Calculated properties

Cu4Ga3InO8 [C2/m, monoclinic]; MACE-MPA-0 (machine-learned potential); isotropic shear modulus μ (Hill approximation): 45.26 GPa; polycrystalline Young's modulus (Hill): 121.4 GPa; isotropic Poisson ratio (VRH): 0.341; vL (polycrystal): 5.596 km s⁻¹; polycrystalline shear wave velocity: 2.748 km s⁻¹; Debye temperature (elastic): 398.8 K
CuRb5Se3 [P-62m, hexagonal], under biaxial strain of +1% in the (11-20) plane; DFT (r2SCAN); minimum optical phonon frequency ω_min at the Γ point (imaginary modes negative): 17.89 cm^-1